Computed values

Q: What does r2SCAN meta-GGA give for PdIr2O6 (P42/mnm)?
A: The density is 10.09 g/cm³, the energy above competing phases is 9 meV/atom, the cohesive energy is 4.72 eV/atom and the states at Fermi level is 0.38 per eV per atom.

Task: estimate the r2SCAN meta-GGA result for monoclinic Pd2AlGe (P21, monoclinic).
Answer: density 8.73 g/cm³, energy above competing phases 82 meV/atom, cohesive energy 4.51 eV/atom and states at Fermi level 0.33 per eV per atom

Q: What does r2SCAN meta-GGA give for rhombohedral MgZr2TiC2N2 (R-3m, rhombohedral)?
A: The density is 5.51 g/cm³, the energy above competing phases is 69 meV/atom, the cohesive energy is 6.56 eV/atom and the states at Fermi level is 0.11 per eV per atom.

Q: What does r2SCAN meta-GGA give for orthorhombic Pb5Tc2O12 (Cmcm, orthorhombic)?
A: The magnetic moment is 0.00 μB per atom.